## In5Bi (C2/m)
r2SCAN meta-GGA results
formation enthalpy: 0.0 eV atom⁻¹

## Ca1 Pu2 S6 Tl3 (#12)
r2SCAN+rVV10 results
formation enthalpy: -1.5 eV atom⁻¹

## H10 Mg3 Rb4 (#139)
r2SCAN meta-GGA results
formation enthalpy: -0.3 eV atom⁻¹

## Ag4 Al1 Ba1 Mg2 (#166)
r2SCAN meta-GGA results
formation enthalpy: -0.1 eV atom⁻¹